DFT results

crystal & space group & method & result \\
\hline
Lu3SnC & Pm-3m, #221 & r2SCAN meta-GGA & interband ε2 (0.5 eV) 0.59; interband ε2 (0.75 eV) 3.1; interband ε2 (1 eV) 7.0; interband ε2 (1.25 eV) 15; interband ε2 (1.5 eV) 15; interband ε2 (2 eV) 15 \\
Ca3Ga9Ge2 & Immm, #71 & r2SCAN meta-GGA & interband ε2 (3 eV) 21; interband ε2 (5 eV) 5.3 \\
Zr6AgBi & Fmmm & r2SCAN meta-GGA & interband ε2 (3 eV) 16; interband ε2 (5 eV) 9.8 \\
Ba2RuRhSi2 & P-4m2, #115 & r2SCAN+rVV10 & interband ε2 (0.5 eV) 12; interband ε2 (0.75 eV) 19; interband ε2 (1 eV) 19; interband ε2 (1.25 eV) 19; interband ε2 (1.5 eV) 15; interband ε2 (2 eV) 7.1 \\
ordered Sr0.5Ca0.5Au2 & Immm, #71 & r2SCAN meta-GGA & interband ε2 (0.5 eV) 22; interband ε2 (0.75 eV) 12; interband ε2 (1 eV) 5.7; interband ε2 (1.25 eV) 6.0; interband ε2 (1.5 eV) 9.2; interband ε2 (2 eV) 12 \\
Sc3AsP2 & Pnma & r2SCAN meta-GGA & interband ε2 (3 eV) 12; interband ε2 (5 eV) 10 \\
NiAl2 & I4/mcm, #140 & r2SCAN meta-GGA & interband ε2 (3 eV) 14; interband ε2 (5 eV) 8.0 \\
Nb2Pd9Ga & P4/mmm, #123 & r2SCAN meta-GGA & interband ε2 (0.5 eV) 35; interband ε2 (0.75 eV) 31; interband ε2 (1 eV) 36; interband ε2 (1.25 eV) 40; interband ε2 (1.5 eV) 45; interband ε2 (2 eV) 41 \\
PtAsS & Pca2_1, #29 & r2SCAN meta-GGA & interband ε2 (0.5 eV) 63; interband ε2 (0.75 eV) 33; interband ε2 (1 eV) 12; interband ε2 (1.25 eV) 17; interband ε2 (1.5 eV) 12; interband ε2 (2 eV) 7.7 \\
RuAgSn4 & I4/mcm, #140 & r2SCAN meta-GGA & interband ε2 (0.5 eV) 28; interband ε2 (0.75 eV) 27; interband ε2 (1 eV) 32; interband ε2 (1.25 eV) 28; interband ε2 (1.5 eV) 24; interband ε2 (2 eV) 27 \\
Y5Pt6 & Cmmm, #65 & r2SCAN meta-GGA & interband ε2 (3 eV) 16; interband ε2 (5 eV) 7.1 \\
CaPdAs & P6_3/mmc, #194 & r2SCAN meta-GGA & interband ε2 (0.5 eV) 5.0; interband ε2 (0.75 eV) 11; interband ε2 (1 eV) 18; interband ε2 (1.25 eV) 4.0; interband ε2 (1.5 eV) 1.8; interband ε2 (2 eV) 9.9 \\
ScPt5B & P4/mmm & r2SCAN meta-GGA & interband ε2 (0.5 eV) 28; interband ε2 (0.75 eV) 27; interband ε2 (1 eV) 19; interband ε2 (1.25 eV) 17; interband ε2 (1.5 eV) 19; interband ε2 (2 eV) 24 \\
Ac2BiHO & I-4m2, #119 & r2SCAN meta-GGA & interband ε2 (0.5 eV) 1.5; interband ε2 (0.75 eV) 1.1; interband ε2 (1 eV) 1.1; interband ε2 (1.25 eV) 1.3; interband ε2 (1.5 eV) 1.8; interband ε2 (2 eV) 5.3 \\
La6Mg5Sn & Cmmm, #65 & r2SCAN meta-GGA & interband ε2 (3 eV) 12; interband ε2 (5 eV) 4.9 \\
Hf4Ru3Rh & Pmmm, #47 & r2SCAN meta-GGA & interband ε2 (0.5 eV) 50; interband ε2 (0.75 eV) 35; interband ε2 (1 eV) 25; interband ε2 (1.25 eV) 23; interband ε2 (1.5 eV) 20; interband ε2 (2 eV) 17 \\